DFT results

bare Ir(111) surface, ordered monolayer of the sulfonic acid C18H38O3S (R-SO3H → RSO3* + ½ H2, R = octadecyl), Γ = 5.24 molecules nm⁻², 1/cell
functional: BEEF-vdW on rev-vdW-DF2 geometries
remark: not checked against measurements; a thicker slab probably binds a little more strongly
per-molecule reaction energy ΔE_r (from the uncoated surface and gaseous reactant, ΔE_r < 0 favorable): -1.37 eV

AlHCl(ads) on RuAl(110) with Al/Ru termination
functional: rev-vdW-DF2
adsorbate net charge from Bader charge analysis: 0.70 e
ΔΦ (after minus before adsorption) at one adsorbate per 1.01 nm²: 0.42 eV
highest harmonic wavenumber of the adsorbate: 1758 cm^-1

O diffusion along the coincidence interface of Ru(0001) with Si-terminated 3C-SiC(111), matched at 4:3 surface cells, rotated by 30°, SiC strained by 1.4% and 1.4%
functional: r²SCAN
remark: this method missed its lab check; an idealized interface
activation energy for migration of interstitial O along [2-1-10]: 1.76 eV
activation energy for migration of interstitial O along [01-10]: 1.76 eV

intermediate in the gas-phase ligand-exchange reaction Ga(C2H5)2F + Zn(C2H5)2 → Ga(C2H5)3 + Zn(C2H5)F, spin singlet, original and newly formed bonds coexisting
functional: PW6B95-D3(BJ)//ωB97X-D3(BJ)
remark: not checked against measurements
ΔH(298 K) relative to separated reactants: -67.6 kJ/mol

Mo in Im-3m, decohesion at a (100) layer of yttrium atoms substituting for molybdenum, Γ_Y = 2.52 nm⁻² (1 per 4 primitive 2D cells), cell charge q = 0, cut between atomic planes spaced by 1.58 Å, post-cleavage state with Y on the geometry-optimized surface
functional: r²SCAN
remark: r2SCAN probably overstates the clean faces' magnetism
work function φ (of the face with Y): 3.3 eV

a single Na adatom on bare Si(100), with buckled dimers (p(2×2))
functional: transition-state theory on PBEsol with r2SCAN+rVV10's prefactor
remark: the same calculation in r2SCAN+rVV10 missed its lab check on barriers; probably depends on the cell's size
hopping rate per path in the second easiest direction at 25 °C: 1.1e+06 s⁻¹
hopping rate per path in the second easiest direction at 100 °C: 1.8e+07 s⁻¹
hopping rate per path in the second easiest direction at 250 °C: 4.3e+08 s⁻¹
hopping rate per path in the second easiest direction at 400 °C: 2.5e+09 s⁻¹

α-cristobalite SiO2(101) with 4.9 single silanols per nm², etch step (*O)3SiF + HF(g) + H2O(g) → (*O)2SiF2 + *OH + H2O(g) (HF breaking the Si-O back bond, with H2O as the proton's relay; biaxially strained by -4%), 1.50 nm² cell
functional: transition-state theory on rev-vdW-DF2//r2SCAN+rVV10
remark: r2SCAN+rVV10 missed its lab check on barriers; the products lie above the transition state
base-10 logarithm of the first-order rate constant in s⁻¹ for reaction of the adsorbed reactant at 25 °C: -10.5
base-10 logarithm of the first-order rate constant in s⁻¹ for reaction of the adsorbed reactant at 250 °C: -0.9
base-10 logarithm of the first-order rate constant in s⁻¹ for reaction of the adsorbed reactant at 600 °C: 4.2

bare m-HfO2(-111), band of the antisymmetric N-C stretch of CH3 bonded to N (mixed with the rock of CH3 bonded to N; one mode per cell) at the reacting site after the step SiMe3(NMe2) → SiMe3* + NMe2*, computational cell 1.3 nm² in area
functional: rev-vdW-DF2
remark: such values missed their lab check in r2SCAN+rVV10; the product may have lower forms
harmonic frequency: 1012 cm^-1

cyclo-C(CH2CH3)CH2CH2CH2CH adsorbed on the Co/Si-terminated CoSi2(110) surface
functional: r2SCAN+rVV10//rev-vdW-DF2
remark: the same calculation in rev-vdW-DF2 missed its lab check on binding energies
ΔG_ads (harmonic approximation, 200 °C, 10 Pa): 0.06 eV
ΔG_ads (harmonic approximation, 300 °C, 10 Pa): 0.36 eV
ΔG_ads (harmonic approximation, 400 °C, 10 Pa): 0.64 eV

amorphous oxide with a metal composition of In:Ga:Zn = 1:4:1, O atom (bonded to 2 Ga and 1 Zn; to 2 Ga and 2 Zn without the defect; 3.10 Å from the defect) at an O vacancy (charge 0; the missing O was bonded to 1 In, 1 Ga and 1 Zn; nearest metals In at 2.3 Å, Zn at 2.3 Å, Ga at 2.6 Å, Ga at 2.6 Å and Zn at 3.2 Å)
functional: r²SCAN
remark: such values missed their lab check; a learned potential made the glass; it may ionize in a larger cell; includes a lasting rearrangement of the glass
nuclear quadrupole coupling constant C_Q of ¹⁷O: 5.88 MHz
asymmetry parameter η of the electric field gradient tensor: 0.13

amorphous In-Ga oxide (In:Ga = 2:1), O atom (bonded to 4 In at 2.11 to 2.26 Å), defect-free, quenched sample 6
functional: HSE06 on r2SCAN geometries
remark: such values missed their lab check; a learned potential made the glass
nuclear quadrupole coupling constant C_Q of ¹⁷O: 1.57 MHz

(Be, Ge) co-doped layered hexagonal AlN with 25% Be and 25% Ge on the cation sites, layers held flat, cell and ions relaxed to zero stress, single Al24Be12Ge12N48 SQS cell
functional: HSE06 on r2SCAN+rVV10 geometries
remark: not checked against measurements
valence band top measured from that of the wurtzite phase, using anion alignment: 1.39 eV
conduction band minimum relative to that of the wurtzite phase, anion-aligned: -0.39 eV